Computed values

A neutral hafnium-on-indium antisite defect (Hf_{In}) in Hf2InC MAX phase (32-atom simulation cell) was studied in DFT-r2SCAN, where its average displacement of first-nearest-neighbor atoms away from the defect site equals 0.004 Å and its maximum atomic displacement in the host lattice equals 0.053 Å.

The (110) face of orthorhombic HfSnS4 (space group Imma, No. 74) (7.8 Å slab) was studied in PBE0@PBE, where its valence band maximum below the vacuum level equals 7.17 eV.

A neutral vacancy on the germanium sublattice (V_{Ge}) in rhombohedral Sn2CGe (space group R3m, No. 160) (28-atom supercell, referenced to the pure elements) was studied in DFT-r2SCAN (remark: doubtful: it includes the strain energy of another functional's geometry), where its formation energy equals 0.01 eV.

Within r2SCAN+rVV10, 1T-TaS2 is found to have a computed Eg of 0.00 eV.

Within optB88-vdW, a neutral W vacancy in MoWSSe3 (space group P3m1) (24-atom cell, from the pure elements) (remark: doubtful: it includes the strain energy of another functional's geometry) is found to have a formation energy of 4.06 eV.

Within HSE06@PBE, the (0001) face of hexagonal ordered Si0.5Sn0.5 (space group P63/mmc, No. 194) (H-passivated thin film, t = 13.8 Å) is found to have a valence band maximum below the vacuum level of 4.81 eV.

Ta substituting for Nb in a sheet of NbSSe (under +1% of biaxial strain in its plane, 8.33% Ta) was studied in DFT-PBE, where its thickness t measured between outermost atomic centres equals 3.225 Å, its average distance from the dopant site to its 6 nearest neighbors equals 2.550 Å and its change in the in-plane area per atom equals 0.000 %.

rhombohedral Li2BiAsO6 (space group R3, No. 146) was studied in AM05 (remark: doubtful: it includes the strain energy of another functional's geometry), where its heat of formation equals -1.34 eV atom⁻¹.

Within PET-OMat-S+D3(BJ) (machine-learned potential), the (100) surface of Hg5Se2Te3 (space group C2) (5.1 Å film) (remark: doubtful: the cells may differ in a second way, such as a distortion that only some of them made, so their differences needn't come from the stated change) is found to have a surface energy σ of 0.35 J/m2.

Within DFT-PBEsol, Al substituting for Ge (site 4 of 4) in SiGe7 (space group Cmm2) (under -1% of biaxial strain in the (110) plane, 1 in 28) is found to have a substitutional energy of 0.31 eV.

The (110) surface of RuIrSi2 (space group P4/mmm) (14.8 Å film) was studied in DFT-r2SCAN, where its mean nearest-neighbor separation equals 2.463 Å, its z_max − z_min of the slab's atomic positions equals 12.83 Å and its minimum interatomic distance equals 2.354 Å.

Within DFT (LDA), rhombohedral LiOsO3 (space group R-3c, No. 167) is found to have an average DOS within approximately ±0.4 eV of the Fermi level of 0.534 states/eV per atom.

rhombohedral K4HgP2 (space group R-3m, No. 166) was studied in GW (G0W0@PBE), where its computed Eg equals 1.88 eV.

In2GaAsSb2 (space group Cm) was studied in DFT-PBE, where its computed Eg equals 0.00 eV.

Within DFT-PBE, the (11-20) face of w-BN (7.6 Å slab) is found to have an EA of 2.53 eV. In experiments on BN (cubic, F-43m), the electron affinity is -0.3 eV.

A sheet of monoclinic VSnSe4 (space group C2/m, No. 12) (2-layer slab) was studied in PBE+D3(BJ), where its cleaving energy equals 0.46 J/m2.